Computed values

PBE+SOC predicts that an atomically thin sheet of tantalum diselenide (TaSe2) (strained +1% along both in-plane axes) has an electronic density of states near the Fermi level (within about 0.2 eV) of 0.729 states/eV per atom. revTPSS predicts that TaNb2B2 (P4/mbm) (+4.5% biaxial strain in the (001) plane, other dimensions held) has an electronic density of states near the Fermi level (within about 0.2 eV) of 0.335 states/eV per atom. PBEsol predicts that Fe2Pt2SnSb (R3m) has an electronic density of states near the Fermi level (within about 0.2 eV) of 1.294 states/eV per atom, a spin polarization around the Fermi energy of -70.28 % and a maximum local spin moment of 3.050 μB. PBEsol predicts that ZrGeSb (P4/nmm) (+4.5% shear strain between [100] and [001]) has an electronic density of states near the Fermi level (within about 0.2 eV) of 0.349 states/eV per atom, a strain energy per atom of 10.77 meV per atom and a tangential stress of 3.802 GPa.